Computed values

ωB97M-V/SMD//B3LYP-D4 gives the second transition state in the aqueous cleavage of the Si-H bond of Si(SiH3)3-H (a cluster model of silicon) by OH⁻ with N(CH3)4⁺ (3 further explicit waters, etchant at 1 mol/L, its parts already together, associative path; at this point: Si-H breaks) a Si-H Wiberg bond order (bond to the leaving group) of 0.15, a q_IAO(central Si) of 0.51 e and a leaving H atom charge (IAO) of -0.45 e.
ωB97M-V/SMD//B3LYP-D4 gives the transition state in the aqueous oxidation of the Si-H bond of SiH(SiH3)2-H (a cluster model of silicon) by H2SO5 (3 further explicit waters, etchant at 1 mol/L, its parts already together, one-step oxidation; at this point: Si-O forms, H-O forms, Si-H breaks, O-O breaks and H transfer) (remark: probably too high, as this functional overestimates saddles with a long O-O bond) a Si-H Wiberg bond order (bond to the leaving group) of 0.64, a q_IAO(central Si) of 0.25 e, a leaving H atom charge (IAO) of -0.01 e and a WBI of the forming Si–O bond of 0.11.
ωB97M-V/SMD//B3LYP-D4 gives the first transition state in the aqueous oxidation of the Si-H bond of Si(OH)3-H by peracetic acid (3 further explicit waters, etchant at 1 mol/L, multistep oxidation; at this point: Si-O forms and H transfer) a Si-H Wiberg bond order (bond to the leaving group) of 0.82, a q_IAO(central Si) of 1.64 e, a leaving H atom charge (IAO) of -0.23 e and a WBI of the forming Si–O bond of 0.28.
ωB97M-V/SMD//B3LYP-D4 predicts that the third transition state in the aqueous cleavage of the Si-H bond of SiF3-H by HF2⁻ (3 further explicit waters, etchant at 1 mol/L, associative path; at this point: Si-H breaks and H transfer) has a Si-H Wiberg bond order (bond to the leaving group) of 0.33, a q_IAO(central Si) of 1.96 e and a leaving H atom charge (IAO) of -0.23 e.
ωB97M-V/SMD//B3LYP-D4 gives the second transition state in the aqueous cleavage of the Si-H bond of Si(SiH3)2F-H (a cluster model of silicon) by water (3 further explicit waters, in pure water, associative path; at this point: Si-H breaks and H transfer) a Si-H Wiberg bond order (bond to the leaving group) of 0.35, a q_IAO(central Si) of 1.00 e and a leaving H atom charge (IAO) of -0.30 e.
ωB97M-V/SMD//B3LYP-D4 gives the intermediate in the aqueous cleavage of the Si-H bond of Si(GeH3)3-H (a cluster model of SiGe) by HF2⁻ (3 further explicit waters, etchant at 1 mol/L, associative path; at this point: adduct) a Si-H Wiberg bond order (bond to the leaving group) of 0.90, a q_IAO(central Si) of 0.49 e, a leaving H atom charge (IAO) of -0.15 e and a Si–F Wiberg index for the newly created bond of 0.30.
ωB97M-V/SMD//B3LYP-D4 gives the second transition state in the aqueous cleavage of the Si-H bond of SiH3-H by HF (3 further explicit waters, etchant at 1 mol/L, associative path; at this point: Si-H breaks and H transfer) a Si-H Wiberg bond order (bond to the leaving group) of 0.46, a q_IAO(central Si) of 0.89 e and a leaving H atom charge (IAO) of -0.28 e.
ωB97M-V/SMD//B3LYP-D4 predicts that the first transition state in the aqueous oxidation of the Si-H bond of SiH2(GeH3)-H (a cluster model of SiGe) by H2O2 (3 further explicit waters, etchant at 1 mol/L, multistep oxidation; at this point: Si-O forms and 2 H transfers) has a Si-H Wiberg bond order (bond to the leaving group) of 0.82, a q_IAO(central Si) of 0.53 e, a leaving H atom charge (IAO) of -0.26 e and a WBI of the forming Si–O bond of 0.26.
ωB97M-V/SMD//B3LYP-D4 gives the first transition state in the aqueous oxidation of the Si-H bond of Si(OSiH3)3-H (a cluster model of silicon's native oxide) by H2O2 with H3O⁺ (3 further explicit waters, etchant at 1 mol/L, its parts already together, multistep oxidation; at this point: Si-O forms and 2 H transfers) a Si-H Wiberg bond order (bond to the leaving group) of 0.81, a q_IAO(central Si) of 1.61 e, a leaving H atom charge (IAO) of -0.22 e and a WBI of the forming Si–O bond of 0.39.
ωB97M-V/SMD//B3LYP-D4 predicts that the first transition state in the aqueous cleavage of the Si-H bond of Si(GeH3)2F-H (a cluster model of SiGe) by OH⁻ (3 further explicit waters, etchant at 1 mol/L, associative path; at this point: Si-O forms and 2 H transfers) has a Si-H Wiberg bond order (bond to the leaving group) of 0.92, a q_IAO(central Si) of 0.80 e, a leaving H atom charge (IAO) of -0.15 e and a WBI of the forming Si–O bond of 0.14.
ωB97M-V/SMD//B3LYP-D4 gives the first intermediate in the aqueous cleavage of the Si-H bond of Si(BH3⁻)(SiH3)(OH)-H (a cluster model of silicon with boron) by OH⁻ (3 further explicit waters, etchant at 1 mol/L, associative path; at this point: adduct) (remark: continuum solvation is poor at so high a charge) a Si-H Wiberg bond order (bond to the leaving group) of 0.89, a q_IAO(central Si) of 0.80 e and a leaving H atom charge (IAO) of -0.20 e.
ωB97M-V/SMD//B3LYP-D4 gives the third transition state in the aqueous oxidation of the Si-H bond of Si(GeH3)(SiH3)(OH)-H (a cluster model of SiGe) by peracetic acid (3 further explicit waters, etchant at 1 mol/L, multistep oxidation; at this point: H-O forms, Si-H breaks, O-O breaks and 3 H transfers) a Si-H Wiberg bond order (bond to the leaving group) of 0.59, a q_IAO(central Si) of 0.82 e and a leaving H atom charge (IAO) of -0.16 e.
ωB97M-V/SMD//B3LYP-D4 predicts that the first transition state in the aqueous cleavage of the Si-H bond of SiH(GeH3)2-H (a cluster model of SiGe) by F⁻ (3 further explicit waters, etchant at 1 mol/L, associative path; at this point: Si-F forms) has a Si-H Wiberg bond order (bond to the leaving group) of 0.93, a q_IAO(central Si) of 0.48 e, a leaving H atom charge (IAO) of -0.15 e and a WBI of the forming Si–F bond of 0.18.
ωB97M-V/SMD//B3LYP-D4 gives the intermediate in the aqueous cleavage of the Si-H bond of Si(SiH3)(NH2)(OH)-H (a cluster model of silicon with nitrogen) by HF (3 further explicit waters, etchant at 1 mol/L, associative path; at this point: adduct) a Si-H Wiberg bond order (bond to the leaving group) of 0.78, a q_IAO(central Si) of 1.28 e, a leaving H atom charge (IAO) of -0.28 e and a Si–F Wiberg index for the newly created bond of 0.49.
ωB97M-V/SMD//B3LYP-D4 gives the intermediate in the aqueous oxidation of the Si-H bond of Si(GeH3)2(OH)-H (a cluster model of SiGe) by HO2⁻ (3 further explicit waters, etchant at 1 mol/L, multistep oxidation; at this point: adduct) a Si-H Wiberg bond order (bond to the leaving group) of 0.84, a q_IAO(central Si) of 1.00 e and a leaving H atom charge (IAO) of -0.22 e.
ωB97M-V/SMD//B3LYP-D4 gives the intermediate in the aqueous oxidation of the Si-H bond of Si(OH)2F-H by H2O2 (3 further explicit waters, etchant at 1 mol/L, multistep oxidation; at this point: adduct) a Si-H Wiberg bond order (bond to the leaving group) of 0.81, a q_IAO(central Si) of 1.68 e and a leaving H atom charge (IAO) of -0.23 e.
ωB97M-V/SMD//B3LYP-D4 gives the first transition state in the aqueous cleavage of the Si-H bond of Si(OSiH3)(SiH3)2-H (a cluster model of silicon's native oxide) by HF (3 further explicit waters, etchant at 1 mol/L, associative path; at this point: Si-F forms and 2 H transfers) a Si-H Wiberg bond order (bond to the leaving group) of 0.91, a q_IAO(central Si) of 0.69 e, a leaving H atom charge (IAO) of -0.16 e and a WBI of the forming Si–F bond of 0.27.
ωB97M-V/SMD//B3LYP-D4 predicts that the second transition state in the aqueous cleavage of the Si-H bond of Si(OSiH3)3-H (a cluster model of silicon's native oxide) by HF (3 further explicit waters, etchant at 1 mol/L, associative path; at this point: Si-H breaks and 2 H transfers) has a Si-H Wiberg bond order (bond to the leaving group) of 0.35, a q_IAO(central Si) of 1.83 e and a leaving H atom charge (IAO) of -0.29 e.
ωB97M-V/SMD//B3LYP-D4 gives the intermediate in the aqueous oxidation of the Si-H bond of Si(SiH3)(CH3)(OH)-H (a cluster model of silicon with carbon) by peracetic acid (3 further explicit waters, etchant at 1 mol/L, multistep oxidation; at this point: adduct) a Si-H Wiberg bond order (bond to the leaving group) of 0.86, a q_IAO(central Si) of 1.04 e and a leaving H atom charge (IAO) of -0.19 e.
ωB97M-V/SMD//B3LYP-D4 gives the first transition state in the aqueous cleavage of the Si-H bond of SiH(SiH3)2-H (a cluster model of silicon) by F⁻ with NH4⁺ (3 further explicit waters, etchant at 1 mol/L, its parts already together, associative path; at this point: Si-F forms) a Si-H Wiberg bond order (bond to the leaving group) of 0.85, a q_IAO(central Si) of 0.30 e, a leaving H atom charge (IAO) of -0.23 e and a WBI of the forming Si–F bond of 0.14.
ωB97M-V/SMD//B3LYP-D4 gives the first transition state in the aqueous cleavage of the Si-H bond of Si(OSiH3)(SiH3)2-H (a cluster model of silicon's native oxide) by OH⁻ (3 further explicit waters, etchant at 1 mol/L, associative path; at this point: Si-O forms and H transfer) a Si-H Wiberg bond order (bond to the leaving group) of 0.92, a q_IAO(central Si) of 0.68 e, a leaving H atom charge (IAO) of -0.14 e and a WBI of the forming Si–O bond of 0.13.
ωB97M-V/SMD//B3LYP-D4 predicts that the first transition state in the aqueous cleavage of the Si-H bond of SiH(SiH3)2-H (a cluster model of silicon) by water (helped by ethylenediamine) (3 further explicit waters, etchant at 1 mol/L, associative path; at this point: Si-O forms) has a Si-H Wiberg bond order (bond to the leaving group) of 0.93, a q_IAO(central Si) of 0.30 e, a leaving H atom charge (IAO) of -0.14 e and a WBI of the forming Si–O bond of 0.20.
ωB97M-V/SMD//B3LYP-D4 gives the first transition state in the aqueous cleavage of the Si-H bond of SiH3-H by HF (3 further explicit waters, etchant at 1 mol/L, associative path; at this point: Si-F forms and 2 H transfers) a Si-H Wiberg bond order (bond to the leaving group) of 0.80, a q_IAO(central Si) of 0.67 e, a leaving H atom charge (IAO) of -0.28 e and a WBI of the forming Si–F bond of 0.24.
ωB97M-V/SMD//B3LYP-D4 predicts that the first transition state in the aqueous cleavage of the Si-H bond of Si(SiH3)(OH)2-H (a cluster model of silicon) by HF (3 further explicit waters, etchant at 1 mol/L, associative path; at this point: Si-F forms and H transfer) has a Si-H Wiberg bond order (bond to the leaving group) of 0.87, a q_IAO(central Si) of 1.24 e, a leaving H atom charge (IAO) of -0.20 e and a WBI of the forming Si–F bond of 0.20.